Calculations on Sn3Si5 (I-42m) with HSE12 (remark: without LO-TO splitting) yield an ω_max(Γ) of 469 cm^-1.